Computed values

compound  case  theory  remark  log10 of the reaction rate per bond in s⁻¹ at 25 °C, in equilibrium with the gas at 1 bar
amorphous phase of InGaZnO4  reaction Ga-O + CH3OH → Ga-OCH3 + H-O of one molecule with one Ga-O bond, at one 1.84 Å bond selected for low product energy, attacked Ga coordinated by 4 O, leaving O by 2 Ga and 1 Zn, its other bonds at 111° and 123° to the breaking bond  transition-state theory on r2SCAN+rVV10  not checked against measurements; a learned potential made the glass; other bonds change too; may be several orders of magnitude too high; the search is unsure in glasses with a metal; rough, as the saddle's unstable mode wasn't resolved; no tunnelling or back reaction  -16.9